DFT results

1. Zn2GeS4 [I-4]: DD-r2SCANH with spin-orbit coupling DD-r²SCANH direct–fundamental gap difference Eg,dir − Eg 0.00 eV
2. Hf6C5 [C2/m]: phonons alone in r2SCAN, at 300 K mean free path of conduction electrons at 300 K with the r2SCAN meta-GGA 12.7 nm
3. CuAu-I GaAlAs2, carriers: holes, per-atom: 0.1: r²SCAN r2SCAN-calculated critical temperature for superconductivity at a hole doping level of 0.1 per atom 0.3 K, anisotropic Tc at a doping of 0.1 holes per atom (r2SCAN) 0.3 K, electron-phonon coupling strength calculated with r2SCAN at a hole concentration of 0.1 per atom 0.35, logarithmic average phonon frequency ω_log at 0.1 holes per atom in r2SCAN 17.8 meV
4. Sr4NiZn3 [Pmm2]: r²SCAN magnetic moment 0.0 μ_B/atom
5. MnFe2Cl8 [C2/m]: r2SCAN+U+rVV10 volume 26 Å³ per atom
6. NaBa4Al2B8O18Br3 [P42nm]: r2SCAN0 optical dielectric constant 2.76, wavenumber of the lowest optical phonon at the Γ point 13 cm^-1, top of the phonon spectrum at Γ with the LO–TO correction applied 1488 cm^-1
7. Hf5Te4 [I4/m]: r²SCAN magnetic moment 0.0 μ_B/atom
8. pabstite (BaSnSi3O9): HSE theoretical band-gap energy 5.8 eV